Calculated properties

Compound & Symmetry & Case & Theory & Remark & Result \\
\hline
RhCoZnGa & No. 216 & Hg substituting for Ga, 1 in 8 & BEEF-vdW & doubtful & substitution energy 2.48 eV \\
HfTi$_2$VO$_8$ & No. 8 & neutral missing O atom (site 8 of 8), 36-atom cell & HSE & - & mean outward shift of the defect site's first shell of neighbours 0.224 Å; largest shift of a host atom 0.415 Å \\
SrCuGaN & No. 129 & (100) surface plane, 15.0 Å film & HSE & - & density of states within about 0.2 eV of the Fermi level 0.256 states/eV per atom \\
AgInSTe & No. 9 & (010) surface plane, 13.0 Å film & HSE & - & surface energy 0.31 J/m² \\
alpha-Pt$_2$Si & - & - & vdW-DF3-opt1 & - & density of states within about 0.4 eV of the Fermi level 0.272 states/eV per atom \\
La$_4$H$_8$BrCl$_3$ & No. 6 & - & BEEF-vdW & - & hole mass (harmonic mean over directions) 0.666 m_e; energy of mixing from LaH2Br and LaH2Cl in the R-3m structure 0.652 meV/atom \\
WCr$_8$ & No. 139 & - & GGA-PBEsol & - & density of states within about 0.2 eV of the Fermi level 0.663 states/eV per atom \\
SrPtCuAl5 & Imm2 & (010) surface, 18.2 Å film & r2SCAN+D3(BJ)-ATM+SOC & doubtful: it includes the strain energy of another functional's geometry & surface energy 1.48 J/m² \\
Zn3CdSSe2Te & Ima2 & - & MACE-MPA-0 (machine-learned potential) & - & transverse speed of sound in a polycrystal 1.990 km/s; elastic Debye temperature 224.3 K \\
SrMgGe & No. 62 & (001) surface plane, 16.9 Å film & HISS & - & computed band gap 0.38 eV \\
MgTiRhPt & No. 111 & - & r²SCAN & - & volume 15.1 Å³ per atom \\
SrS$_3$ & No. 41 & (100) surface plane, 6.7 Å film & HSE & - & mean distance to the nearest neighbour 2.288 Å; distance between the film's outermost nuclei 5.265 Å; shortest distance between two atoms 2.064 Å \\